{"compound": "TaB2", "space_group": "No. 191", "system": "Pt_i", "method": "optB86b-vdW on r2SCAN geometries", "remark": "not checked against measurements; it pushes an atom of B off its site", "dissolution energy of Pt, referenced to bulk Pt [eV]": 6.42}
{"compound": "Ge_i in amorphous Ta50N32O18", "system": "starting positions at the largest voids, after relaxation, mean over sites", "method": "PBEsol on r2SCAN geometries", "remark": "not checked against measurements; a learned potential made the glass", "dissolution energy relative to bulk Ge [eV]": 0.57}
{"compound": "a-Y2Si2O7", "system": "one Kr atom, most favorable site in one cell, center to nearest glass atom 2 Å before insertion, shortest contact after insertion 2.89 Å for Kr–O", "method": "rev-vdW-DF2 on r2SCAN+rVV10 geometries", "remark": "not checked against measurements; a learned potential made the glass; bonds of the glass change", "E_sol (vs. free gas, < 0 if bound) [eV]": 1.07}
{"compound": "an extra Fe atom in amorphous Si3N4", "system": "charge +3, Fermi level at mid-gap, mean over cells' lowest sites", "method": "HSE06 on r2SCAN geometries", "remark": "not checked against measurements; a learned potential made the glass; charge or spin leaves the guest in some cells; the guest binds to a flaw of the glass in some cells", "E_sol (ref. free Fe atom) [eV]": -0.31}
{"compound": "a-Ga2O3", "system": "one N2 molecule, most favorable site in one cell, center to nearest glass atom 2.19 Å before insertion, shortest contact after insertion 2.51 Å for N–O", "method": "r2SCAN+rVV10", "remark": "not checked against measurements; a learned potential made the glass; bonds of the glass change", "E_sol (vs. free gas, < 0 if bound) [eV]": 0.94, "ZPE correction to E_sol [eV]": 0.06}
{"compound": "Ni3Si", "space_group": "No. 221", "system": "I bound to the Ni vacancy, I with 11 Ni and 1 Si neighbors, one Si leaving its site to form the antisite Si_Ni, incl. vacancy formation, μ_I from HI consumed and H2 released, μ_Ni from pure Ni", "method": "PBEsol on rescaled r2SCAN geometries", "remark": "not checked against measurements", "solution energy E_sol excluding zero-point energy [eV]": 4.54, "impurity solution energy after r2SCAN zero-point correction [eV]": 4.56}
{"compound": "RuSi", "space_group": "No. 221", "system": "Os_Si", "method": "RPBE on r2SCAN geometries", "remark": "not checked against measurements; may not be converged with the cell's size", "solution energy of Os relative to bulk Os and bulk Si [eV]": 3.86}
{"compound": "HfC", "space_group": "No. 225", "system": "Zn_C", "method": "DFT (r2SCAN)", "remark": "not checked against measurements", "defect formation energy of dissolved Zn, carbon chemical potential from diamond, Zn from its bulk [eV]": 3.99}
{"compound": "TaN", "space_group": "P-62m", "system": "Ar trapped at a vacancy of N, Ar next to 5 Ta and 4 N, including the vacancy's formation, Ar taken from Ar gas, removed N referred to the pure element", "method": "PBEsol on rescaled r2SCAN geometries", "remark": "not checked against measurements", "solution energy E_sol excluding zero-point energy [eV]": 14.25, "impurity solution energy after r2SCAN zero-point correction [eV]": 14.31}
{"compound": "OsAl", "space_group": "No. 221", "system": "Sc_Os", "method": "RPBE on r2SCAN geometries", "remark": "not checked against measurements", "solution energy of Sc relative to bulk Sc and bulk Os [eV]": 0.13}
{"compound": "TiSi", "space_group": "No. 62", "system": "W_Si", "method": "DFT (r2SCAN)", "remark": "not checked against measurements", "solution energy of W relative to bulk W and bulk Si [eV]": 3.34}
{"compound": "CuAl2", "space_group": "No. 140", "system": "Re_Al, chemical-potential range limited by precipitation of the pure elements or by vacancies forming spontaneously, without other compounds as competing phases", "method": "PBEsol on r2SCAN geometries", "remark": "not checked against measurements", "defect formation energy of dissolved Re, Cu-rich chemical potentials, bulk Re reference [eV]": 0.91, "defect formation energy of dissolved Re, Al-rich chemical potentials, bulk Re reference [eV]": 1.17}